Within r2SCAN, LaZnGa3 (space group I4mm) is found to have a density of states within about 0.2 eV of the Fermi level of 0.233 states/eV per atom, a Drude plasma energy (mean over directions) of 4.168 eV, a Drude plasma energy (in the basal plane) of 4.687 eV, a resistivity times mean free path, ρλ (mean over directions) of 23.58 10⁻¹⁶ Ω m², a resistivity times mean free path, ρλ (in the basal plane) of 19.75 10⁻¹⁶ Ω m² and a resistivity times mean free path, ρλ (along c) of 38.51 10⁻¹⁶ Ω m². Within PBEsol+SOC, Sc4IrAu (space group P4/mmm) (remark: doubtful: a missing or small moment may come from starting with too little spin, or none) is found to have a largest spin moment on one atom of 0.000 μB. Within r2SCAN, Ba4P2O (space group Cmce) (biaxial ε∥ = -0.5%, (001) plane) is found to have an energy relative to the unstrained cell of 0.303 meV/atom and a mean in-plane stress, positive in tension of -0.305 GPa. Within MS0, KZn4Sb3 (space group P4/mmm) is found to have a density of states within about 0.2 eV of the Fermi level of 0.111 states/eV per atom. Ni2Co3 (space group R-3m) was studied in PBEsol+DMFT, where its largest lasting moment of a d shell in the paramagnet equals 0.925 μB, its largest instantaneous moment of a d shell equals 1.651 μB and its mass enhancement of the quasiparticles equals 2.296. Within r2SCAN, silver metaborate (space group C2/m) is found to have an energy of formation of -1.63 eV per atom. InGaAl2Sb2As2 (space group Cm) was studied in M06-2X, where its calculated smallest direct gap equals 3.453 eV. Na3WO3F3 (space group R3) (+2.4% [0001] uniaxial strain) was studied in r2SCAN+D3(BJ)-ATM, where its lowest optical phonon at the zone centre (negative if imaginary) equals 131.5 cm⁻¹, its mean electronic relative permittivity equals 2.389, its long-wavelength refractive index (mean over directions) equals 1.546 and its birefringence (extraordinary less ordinary index) equals -0.081.